First-principles data

Q: What does one-shot HSE06 on r2SCAN+rVV10 orbitals and geometries give for an unsupported (010) nanosheet comprising 6 cationic layers of orthorhombic Pca21-ZrO2 (polar axis c, 2×1 cell, bare, doped with 2 Al for Zr and 1 O vacancy per 54 Å² cell, dopants in the outermost cation layer) (remark: not checked against measurements)?
A: The solution energy relative to corundum and monoclinic ZrO2 is 0.163 eV per Al.

Q: What does one-shot HSE06 on r2SCAN+rVV10 orbitals and geometries give for an unsupported (111) nanosheet comprising 6 cationic layers of orthorhombic Pca21-HfO2 (polar axis c, with 1 × (OH⁻ added on the positive face and H⁺ added on the negative face), doped with 2 Al for Hf and 1 O vacancy per 45 Å² cell, dopants in the outermost cation layer at the polarization's negative face) (remark: not checked against measurements; includes a lasting rearrangement of the host)?
A: The solution energy relative to corundum and monoclinic HfO2 is 0.563 eV per Al.